Calculated properties

At the optB88-vdW//rev-vdW-DF2 level, the reaction CH2CH* → CH2* + CH* on Pt(111) (remark: not checked against measurements) shows a reaction energy (each species adsorbed separately) of -0.01 eV.

At the r2SCAN+rVV10 level, the reaction [C4H9O3P]H* + Hf(NEtMe)4 → [C4H9O3P]Hf(NEtMe)3* + HNEtMe (Hf(NEtMe)4 = tetrakis(ethylmethylamido)hafnium) at a full inhibitor layer of butylphosphonic acid (bound by BuPO3H2 + OH* → PC4H10O3* + H2O; 3.4 per nm²), less one molecule per cell, on amorphous SiO2 with 4.1 OH per nm² (1.45 nm² cell) (remark: not checked against measurements; a chelated product may be lower; one patch of a glass that a learned potential made; the slab has a lower form) shows a reaction energy (from the separated reactants to the adsorbed products) of -2.70 eV and a reaction energy (from the separated reactants to the separated products) of -2.09 eV.

According to optB88-vdW//rev-vdW-DF2, the reaction AlClF* → AlCl* + F* on Al-terminated Al3Ta(110) (remark: this method puts whole depositions too far uphill) has a reaction energy (each species adsorbed separately) of 0.65 eV.

At the rev-vdW-DF2 level, the reaction Ta((CH3)3CN)(N(CH3)2)3(NH)* → Ta((CH3)3CN)(HN(CH3)2)(N(CH3)2)2N* on N-terminated ε-TaN(10-11) (remark: this method puts whole depositions too far uphill) shows a reaction energy (each species adsorbed separately) of 0.13 eV.

According to rev-vdW-DF2, the reaction Ti(CH3C(CH3)O)* → Ti* + CH3C(CH3)O* on Si-terminated C49-TiSi2(021) (axes a < c < b) (remark: this method puts whole depositions too far uphill; the surface itself rearranges) has a reaction energy (each species adsorbed separately) of 0.70 eV.

According to r2SCAN+rVV10//rev-vdW-DF2, the reaction CH3C(O)CHC(CH2)O* → CH3C(O)CHCCH2* + O* on Si-terminated IrSi(011) (axes b < a < c) (remark: not checked against measurements) has a reaction energy (each species adsorbed separately) of 1.21 eV.

According to rev-vdW-DF2//r2SCAN+rVV10, the reaction [C5H7O2]* + MoO2Br2 → Br* + [C5H7O2]MoO2Br at a full inhibitor layer of acetylacetone (enol) (bound by Hacac + NH2* → C5H7O2* + NH3; 3.4 per nm²) on amorphous Si₃N₄ surface with 4.3 NH₂ nm⁻² and 4.3 NH nm⁻² (1.16 nm² cell) (remark: not checked against measurements; its edge-sharing tetrahedra may be unusually reactive; one patch of a glass that a learned potential made; the slab has a lower form) has a reaction energy (from the separated reactants to the adsorbed products) of -0.61 eV and a reaction energy (from the separated reactants to the separated products) of 0.14 eV.

At the r2SCAN+rVV10//rev-vdW-DF2 level, CH₃N(CH)CH₃(ads) → CH₃N(CH)CH₂(ads) + H(ads) on the Ir(111) surface (remark: not checked against measurements) shows a reaction energy (each species adsorbed separately) of -0.20 eV.

According to rev-vdW-DF2, the reaction CHNH* → CH* + NH* on Mo/Si-terminated tetragonal MoSi2(110) (remark: not checked against measurements) has a reaction energy (each species adsorbed separately) of -1.01 eV.

According to rev-vdW-DF2, the reaction PhEt* → cyclo[C(CHCH3)CHCHCHCHCH]* + H* on Mo(110) (PhEt: ethylbenzene) (remark: not checked against measurements) has a reaction energy (each species adsorbed separately) of -0.70 eV.

According to rev-vdW-DF2//r2SCAN+rVV10, the reaction Cl* + H* → HCl(g) (recombinative desorption) at an atom of a step's edge and the lower terrace's nearest (C-Cl and Si-H) on otherwise H-covered 4H-SiC(0001) with bilayer steps (2.62 nm² cell) (remark: not checked against measurements) has a reaction energy (to the separated products) of 2.53 eV, a reaction energy (to the adsorbed products, before desorption) of 2.33 eV and a desorption energy of the gaseous product of 0.19 eV.

At the rev-vdW-DF2//r2SCAN+rVV10 level, the reaction Si-H* + MoOCl4 → Si-Cl* + MoHOCl3 on Si(100)-(2×1) with two H per dimer, one on each dimer atom (1.18 nm² cell) (remark: not checked against measurements) shows a reaction energy (from the separated reactants to the adsorbed products) of -0.49 eV, a reaction energy (from the separated reactants to the separated products) of -0.20 eV and a desorption energy of the gaseous product of 0.29 eV.

According to HSE06-D3(BJ)//r2SCAN+rVV10, the etch step SF4(g) → F (on 1 Al) + SF3 (near the surface, with no covalent bond to it), where the SF3 is held as a cation (SF4 breaking its S-F bond) on bare (0001) surface of α-Al₂O₃ (1.37 nm² cell) (remark: not checked against measurements) has a reaction energy (from the separated reactants to the product) of -1.85 eV.

At the r2SCAN+rVV10//rev-vdW-DF2 level, NH₂_ads → NH_ads + H_ads on aluminum-terminated RuAl(100) (remark: not checked against measurements) shows a reaction energy (each species adsorbed separately) of 0.81 eV.

At the r2SCAN+rVV10//rev-vdW-DF2 level, decomposition of adsorbed CH₃N(C)CH₂CH₂N to adsorbed CH₃NCH₂CH₂N and adsorbed atomic carbon on Al/Ni-terminated NiAl(110) (remark: not checked against measurements) shows a reaction energy (each species adsorbed separately) of 0.02 eV.

At the r2SCAN+rVV10 level, the reaction [C4H9S]* + Hf(NEtMe)4 → NEtMe* + [C4H9S]Hf(NEtMe)3* (Hf(NEtMe)4 = tetrakis(ethylmethylamido)hafnium) at a full inhibitor layer of butanethiol (bound by BuSH → C4H9S* + ½ H2; 6.1 per nm²), less one molecule per cell, on bare Cu(111) slab (1.48 nm² cell) (remark: not checked against measurements; a product has no bond to the surface, and might desorb; a surface atom is drawn up, over an unknown barrier; the separated products may be too high) shows a reaction energy (from the separated reactants to the separated products) of 4.03 eV.